DFT results

paramontroseite VO2, Va_{O}^×, Wyckoff position 4c at (0.47, 0.25, 0.71), O-rich limit
functional: r2SCAN+U
remark: Another defect let the crystal relax to a form that is 4 meV per atom lower, so the crystal may be unstable, though in a metal so small a gain may come from the sampling of k-points
defect formation energy: 2.43 eV

rock-salt LaP, (1 1 1) surface, terminated by a half-occupied layer of La over P
functional: r2SCAN+rVV10
tensile surface stress averaged over directions: -0.5 N/m

pyrite-type GeN2 (Pa-3)
functional: r2SCAN meta-GGA
energy above hull: 325 meV/atom
cohesive energy: 4.29 eV/atom
density: 6.53 g/cm³

MgAl2Se4 (R-3m), Se_{i}, Δμ at the growth limit of lowest defect ΔHf
functional: r2SCAN+rVV10 with HSE06 band edges
remark: further charges may be stable
formation energy with Fermi level in mid gap: 1.68 eV